Simulation summary

Compound, Space group, Case, Method, Remark, Result
trigonal CaLaAg2Pb2, "P-3m1, trigonal", lattice parameters set to CaLaCu2Pb2 values, HISS, -, computed VBM–CBM gap 0.00 eV
Mn2NiMoO6, R3, -, PBEsol+SOC, doubtful, density of states within about 0.2 eV of the Fermi energy 0.543 states/eV per atom; maximum spin magnetic moment on a single atom 3.569 μ_B; magnitude of the largest atomic orbital magnetic moment 0.105 μ_B
orthorhombic Ga2TeSe, "Ima2, orthorhombic", -, hybrid DFT (HSE06), -, lattice constant a 6.465 angstrom; cell parameter along the b axis 7.996 angstrom; length of lattice vector c 8.055 angstrom; density 5.520 g cm⁻³; average nearest-neighbor distance 2.684 angstrom; shortest Se–neighbor distance in the first coordination shell 2.431 angstrom
NiIn4Ag, P4/mmm, +1% biaxial strain in the (001) plane, DFT (r2SCAN), -, density of states within about 0.2 eV of the Fermi energy 0.398 states/eV per atom